First-principles data

Task: estimate the r²SCAN+rVV10 result for one H2 molecule in amorphous ZnSnO3 (at one cell's bottleneck, centred 1.52 Å from the nearest atom of the undisturbed glass, closest contact H to O 1.85 Å, at the transition state) (remark: a learned potential made the glass; bonds of the glass change; for the intact gas, which may also react with the glass; one of the path's saddles is unconfirmed, so the barrier may be too low; a lower path may be missing).
Answer: highest harmonic eigenfrequency of the guest with the glass immobilised 4130 cm^-1, guest harm. vib. freq. (2nd highest, glass fixed) 940 cm^-1, 3rd highest harmonic frequency of the guest (host atoms fixed) 860 cm^-1, harmonic wavenumber ν̃ of the 4th highest guest mode in a rigid glass matrix 800 cm^-1 and harmonic wavenumber ν̃ of the 5th highest guest mode in a rigid glass matrix 740 cm^-1

Task: estimate the PBEsol on r²SCAN+rVV10 geometries result for a free-standing (011) film of 8 cation layers cut from monoclinic (P21/c) Hf0.5Zr0.5O2 (Hf and Zr in alternate planes, with 3 × (O replaced by 2 F) on each face per 38 Å² cell) (remark: not checked against measurements).
Answer: absolute electrostatic potential energy difference between the vacuum regions on either side of the slab 0.01 eV

Task: estimate the rev-vdW-DF2 result for CHCHCCHCH_ads on iridium (100).
Answer: d_min(C–Ir), adsorbate C to surface Ir 2.04 angstrom, intra-adsorbate C–H bond length 1.10 angstrom and longest intra-adsorbate C-C bond length 1.45 angstrom

Task: estimate the r²SCAN+rVV10 result for the reaction O-H* + HfCp(NMe2)3 → O-Hf(C5H5)(NMe2)2* + HNMe2 (first ligand exchange) on hydroxylated monoclinic-phase ZrO2(-111) at 4.5 bridging OH per nm² (lateral cell size 1.33 nm²).
Answer: change in outward dipole moment per cell from the pre-reaction to the post-reaction surface (any gaseous product removed) 0.02 e Å

Q: What does TASK give for a near-interface O vacancy in polar-face SiO2/4H-SiC interface model 3 (2.7 Å into the amorphous SiO2 from interface 1, the Si face (0001) of 4H-SiC against SiO2, site bonded to 2 Si) (remark: one site in one model; shallow levels aren't counted)?
A: The equilibrium charge state for E_F = E_VBM of 4H-SiC is 2 e and the q(E_F = E_C), 4H-SiC is 0.00 e.

Task: estimate the PBE0-D3(BJ)/SMD//B3LYP-D4 result for H3PO4-mediated Al–O bond scission in the Al2O3 model cluster AlF2(H2O)-OAl(OH)2(H2O) in water (microsolvated by 3 extra waters, 1 mol/L etchant, metal binds the entering ligand first) (remark: this method missed its lab check; includes the metal's uptake of water; the metal may hold too few waters; forms with a further bridge, which can be much lower, were left out).
Answer: ΔG(separated reactants → reactant complex) at 25 °C -40.0 kJ/mol, ΔG of TS1 for Al-O bond formation at 25 °C with respect to the separate reactants -13.3 kJ/mol, G(intermediate) − G(separated reactants) at 25 °C (bond intact, new non-aqua ligand on the metal) -54.0 kJ/mol and free energy of the product complex with respect to the isolated reactants at 25 °C -47.6 kJ/mol

Task: estimate the r²SCAN+rVV10 result for one Kr atom in fluorine-doped silicate glass (SiOF) with 7 at% F (Si36F8O68 supercell) (at one cell's bottleneck, in a ring of 10 Si and 10 O atoms, centred 1.65 Å from the nearest atom of the undisturbed glass, closest contact Kr to F 2.71 Å) (remark: the glass is a bond-switching model).
Answer: site-to-site jump distance across the barrier 2.8 angstrom, net displacement of the most displaced host atom in the barrier-crossing event 1.5 angstrom, energy barrier for that single jump from its higher-energy side at coarser settings 0.15 eV and single-hop migration barrier from the deeper site (coarser settings) 0.38 eV

Task: estimate the detailed balance with unit sticking on r²SCAN+rVV10//rev-vdW-DF2 result for SiI3OCH3 adsorbed on a Si-terminated ZrSi2(021) slab (axes c < a < b) (remark: the same calculation in rev-vdW-DF2 missed its lab check on binding energies).
Answer: log10(k_d/s⁻¹) for desorption at 200 °C 10.0, log10(k_d/s⁻¹) for desorption at 300 °C 11.3 and log10(k_d/s⁻¹) for desorption at 400 °C 12.2